Calculated properties

Ge dangling bond (backed by two Si and one Ge) with added OH near the interface of SiO2 on relaxed Si0.5Ge0.5(001), d_int = 0.9 Å (in Si₀.₅Ge₀.₅, from interface #1) | HISS (remark: one site in one model; the site was built around H, so may be tight; a lower structure may be missing; the passivant also bonds to other atoms; its rebonding leaves an atom further out short of a bond; not checked against measurements) | E_bind (>0 = bound) relative to free OH•, charge +1 before and after 3.88 eV
N dangling bond (backed by three Ga) with added OH near the interface of Si3N4 on the polar faces of GaN, d = 1.0 Å into GaN, interface 2: N-polar GaN(0001̄)/Si₃N₄ | HSE06 (remark: one site in one model; the site was built around H, so may be tight; a lower structure may be missing; a nearby site is lower; a lower state of another sort isn't counted; its depth differs with its charge; not checked against measurements) | E_bind (>0 = bound) relative to free OH•, charge 0 before and after 2.02 eV | energy released on binding a free OH radical, Fermi level at the middle of the GaN band gap 1.80 eV | E_b(OH) relative to the isolated OH radical, E_b > 0 if bound, E_F = E_C of GaN 0.19 eV